DFT results

[r²SCAN] NiHf4Si (space group No. 97): a-axis lattice constant = 6.416 Å, c-axis lattice parameter = 5.318 Å
[TM] Co3RhCu4Al8 (space group Imm2) (remark: doubtful: it includes the strain energy of another functional's geometry): mixing energy relative to RhCuAl2 and CoCuAl2 in the Cmme structure = 5.001 meV/atom
[HSE06] filled skutterudite SnCo4Sb12, point defect Zn_Co, sublattice concentration 1/8: density of states N(E) averaged over approximately E_F ± 0.4 eV = 0.269 states/eV per atom
[r²SCAN] double perovskite ReFeCa2O6, (0 1 0) surface plane, slab thickness = 11.1 Å (remark: doubtful: it includes the strain energy of another functional's geometry): surface energy = 1.5 J/m²
[HISS+SOC] tetragonal double perovskite AuAgCs2Cl6, (1 0 0) surface plane, slab thickness = 10.8 Å: calculated E_g (direct) = 2.732 eV
[DD-RSH-CAM+SOC] K2P2O5F2 (space group C2/c): calculated maximum gap around the Fermi energy = 10.76 eV, calculated gap between the highest occupied and lowest unoccupied levels = 10.76 eV
[SG4] Au2Cu2Sn (space group P4/mbm), (100) surface, 10.4 Å film: WF = 4.5 eV
[rev-vdW-DF2] IrMnHf2 (space group No. 225): density of states N(E) averaged over approximately E_F ± 0.4 eV = 0.319 states/eV per atom
[PBEsol] SnCoGe (space group F-43m), (110) surface, 10.4 Å film: WF = 4.6 eV
[PBEsol] Hf3PTe3 (space group No. 11): bulk modulus K = 66 GPa
[LDA] IrBa2O4 (space group No. 123), point defect Cl_O, sublattice concentration 1/16 (remark: not the ground state; doubtful: the moment doesn't fit the electron count, so bands are partly filled on this k-mesh): cell spin magnetic moment = 10.58 Bohr magnetons, largest on-site spin moment = 1.493 Bohr magnetons
[vdW-DF3-opt1] InGeTe3 (space group No. 162): formation energy from the elements = -0.2 eV/atom
[r²SCAN] InCdAgS3 (space group No. 8): conduction-band effective mass = 0.13 m_0
[HSE06] hexagonal close-packed Al, point defect Pt_Al, sublattice concentration 1/36 (remark: doubtful: it includes the strain energy of another functional's geometry): substitutional energy = -1.9 eV
[HSE06] Pd6Ba2BSb (space group No. 12), neutral point defect V_Ba, 30-atom cell, chemical potentials of the pure elements (remark: doubtful: it includes the strain energy of another functional's geometry): formation energy = 3.6 eV
[HISS] Zr2Lu2O7 (space group No. 12): calculated energy band gap = 6.6 eV